compound; space group; functional; remark; formation energy from the elements [eV atom⁻¹]
PrAsTe; Pnma; DFT-PBEsol; -; -1.2
LiSnAs; R-3m; DFT (LDA); -; -0.4
Bi2Si3O9; P63/m; revTPSS; doubtful: it includes the strain energy of another functional's geometry; -2.3
La8Al2Sb2SeS3; C2/m; DFT (r2SCAN); -; -1.6
rubidium orthosilicate; P-1; DFT (LDA); doubtful: it includes the strain energy of another functional's geometry; -2.3
ScB4; P4/mbm; DFT (r2SCAN); -; -0.5
BaZnSn2; Cmcm; DFT-PBEsol; -; -0.5
Co2PdCu3Sn2; Fmmm; DFT-PBEsol; -; 0.0
TiPt; Pnma; DFT-PBEsol; -; -0.9
Ba2SrCaSe3S; P1; DFT-PBEsol; -; -2.1
Zn2In2S5; R3m; BEEF-vdW; -; -0.7
SnSb3; R-3m; r²SCAN-L; doubtful: it includes the strain energy of another functional's geometry; 0.0
Ba2Cu2Cr2Te5S; Pm; DFT (r2SCAN); -; -0.9
Ir2Cu3Al5; C2/m; MACE-MPA-0 (machine-learned potential); -; -0.5
BaMgAu2; R-3m; hybrid DFT (HSE06); doubtful: it includes the strain energy of another functional's geometry; -0.6
Mo4N3; Imm2; DFT-PBEsol; -; -0.5